Calculated properties

crystal & space group & system & theory & remark & result \\
\hline
Fe2S3N & Pm & - & r²SCAN & - & density of states within about 0.4 eV of the Fermi level 0.193 states/eV per atom; spin polarisation near the Fermi level -11.35 %; largest spin moment on one atom 1.119 μB \\
Ni$_{6}$Rh$_{3}$V$_{2}$Ta & C2/m & (100) in-plane biaxial strain of +4.5% & r²SCAN+SOC & - & density of states within about 0.4 eV of the Fermi level 0.944 states/eV per atom \\
Cu3VSe4 & Imm2 & - & BEEF-vdW & - & density of states within about 0.4 eV of the Fermi level 0.431 states/eV per atom \\
InPt$_{2}$U & I4/mmm & (001) in-plane biaxial strain of +1% & PBEsol & - & density of states within about 0.4 eV of the Fermi level 1.643 states/eV per atom; largest spin moment on one atom 1.453 μB; energy relative to the unstrained cell 2.249 meV/atom; mean in-plane stress, positive in tension 1.784 GPa \\
Ag2ZnGeSe3Te & Amm2 & - & WC & - & density of states within about 0.4 eV of the Fermi level 0.271 states/eV per atom \\
Pt$_{4}$NbSe$_{8}$Te$_{2}$ & P3m1 & - & r²SCAN+D3(BJ) & - & density of states within about 0.4 eV of the Fermi level 0.306 states/eV per atom; shear modulus (Hill average) 26.53 GPa; Young's modulus (Hill average) 65.83 GPa; elastic constant C11 152.2 GPa; elastic constant C12 47.42 GPa; elastic constant C13 26.09 GPa \\
Ca3Ag2Sn2As4 & P-3m1 & +1% biaxial strain in the (0001) plane, other dimensions held & rev-vdW-DF2 & - & density of states within about 0.4 eV of the Fermi level 0.161 states/eV per atom; energy relative to the unstrained cell 2.015 meV/atom; mean in-plane stress, positive in tension 1.433 GPa \\
In$_{4}$AuIrCaSr & P1 & (001) in-plane biaxial strain of +2% & HSE06 & - & density of states within about 0.4 eV of the Fermi level 0.394 states/eV per atom \\
Bi$_{2}$In$_{8}$Ag & C2/m & (100) in-plane biaxial strain of -3.6% & r²SCAN & - & density of states within about 0.4 eV of the Fermi level 0.441 states/eV per atom \\
Fe5BGe2 & I4/mcm & +3% biaxial strain in the (100) plane & PBEsol & - & density of states within about 0.4 eV of the Fermi level 0.879 states/eV per atom; spin polarisation near the Fermi level -56.29 %; largest spin moment on one atom 2.064 μB; mean in-plane stress, positive in tension 7.714 GPa \\
NiCoCaSi$_{2}$ & I$\bar{4}$m2 & - & SCAN & - & density of states within about 0.4 eV of the Fermi level 0.605 states/eV per atom \\
Ag$_{5}$Mg$_{5}$SrBa & Pmmm & - & PBEsol & - & density of states within about 0.4 eV of the Fermi level 0.513 states/eV per atom \\
SnAg$_{2}$BaSe$_{4}$ & P$\bar{4}$2c & - & MS1 & doubtful: the cell's symmetry or starting geometry may have kept it from a lower structure & density of states within about 0.4 eV of the Fermi level 0.328 states/eV per atom \\
W$_{2}$Mg$_{3}$N$_{6}$ & I4/mmm & - & vdW-DF-cx & - & density of states within about 0.4 eV of the Fermi level 0.079 states/eV per atom \\
AuScHg & P6$_{3}$/mmc & - & SG4 & - & density of states within about 0.4 eV of the Fermi level 0.530 states/eV per atom; energy relative to the P-62m structure -29.84 meV/atom \\
Fe3PtPdNi7 & Pmmm & - & r²SCAN & - & density of states within about 0.4 eV of the Fermi level 0.689 states/eV per atom; spin polarisation near the Fermi level -55.44 %; largest spin moment on one atom 3.292 μB \\
HfZrTi2Si8 & Pm & - & r²SCAN & - & density of states within about 0.4 eV of the Fermi level 0.264 states/eV per atom \\
TaW3SSe7 & P3m1 & -1.5% uniaxial strain along [11-20], other dimensions held & SCAN+rVV10 & - & density of states within about 0.4 eV of the Fermi level 0.204 states/eV per atom \\
ordered Sn$_{3}$Te$_{0.5}$Se$_{0.5}$ & Pmm2 & (010) in-plane biaxial strain of -1.6% & PBEsol & doubtful & density of states within about 0.4 eV of the Fermi level 0.402 states/eV per atom; energy relative to the unstrained cell 6.762 meV/atom \\
Nb2WSi3C6 & P3m1 & - & v2-sregTM & - & density of states within about 0.4 eV of the Fermi level 0.284 states/eV per atom \\
ZrCo6P4 & P-6m2 & +2.4% biaxial strain in the (10-10) plane, other dimensions held & PBEsol & - & density of states within about 0.4 eV of the Fermi level 0.717 states/eV per atom; energy relative to the unstrained cell 21.33 meV/atom; mean in-plane stress, positive in tension 12.16 GPa \\
AgInSe$_{2}$ (silver indium selenide) & P4/mmm & - & r²SCAN & - & density of states within about 0.4 eV of the Fermi level 0.379 states/eV per atom; energy relative to the R-3m order 68.44 meV/atom \\
La3Pd4Cu4 & Immm & - & optB88-vdW & - & density of states within about 0.4 eV of the Fermi level 0.449 states/eV per atom \\
Al$_{8}$Ag$_{2}$Ni$_{2}$W$_{3}$Ru & Fmmm & - & optB86b-vdW & - & density of states within about 0.4 eV of the Fermi level 0.442 states/eV per atom \\
TiNbAlC & P-3m1 & P-3m1 order with 17% unlike pairs & r²SCAN & - & density of states within about 0.4 eV of the Fermi level 0.345 states/eV per atom; energy relative to the P-3m1 order with 0% unlike pairs -8.780 meV/atom \\
Au$_{2}$V & Cmcm & - & HSE06 & - & density of states within about 0.4 eV of the Fermi level 0.326 states/eV per atom; largest spin moment on one atom 2.510 μB \\
MnV$_{3}$Se$_{8}$ & R$\bar{3}$m & - & r²SCAN+rVV10 & not the ground state & density of states within about 0.4 eV of the Fermi level 0.424 states/eV per atom; spin polarisation near the Fermi level 73.36 %; largest spin moment on one atom 3.369 μB \\
SnGa$_{5}$Ba$_{5}$ & P$\bar{6}$m2 & (0001) in-plane biaxial strain of +3.6% & SG4 & - & density of states within about 0.4 eV of the Fermi level 0.418 states/eV per atom \\
MnNi2P & P4/mmm & - & SOGGA11 & - & density of states within about 0.4 eV of the Fermi level 0.755 states/eV per atom; largest spin moment on one atom 2.738 μB \\
Pt16ZrBi & C2/m & - & HSEsol & - & density of states within about 0.4 eV of the Fermi level 0.679 states/eV per atom \\
AgFeSnSe4 & Imma & -1% biaxial strain in the (001) plane & PBEsol & - & density of states within about 0.4 eV of the Fermi level 0.631 states/eV per atom; spin polarisation near the Fermi level -45.44 %; largest spin moment on one atom 0.828 μB; energy relative to the unstrained cell 1.086 meV/atom; mean in-plane stress, positive in tension -0.744 GPa \\
Ni$_{3}$CoHf$_{4}$Ge$_{4}$ & I$\bar{4}$2m & (001) in-plane biaxial strain of -1% & PBEsol & - & density of states within about 0.4 eV of the Fermi level 0.602 states/eV per atom; energy relative to the unstrained cell 2.863 meV/atom; mean in-plane stress, positive in tension -2.931 GPa \\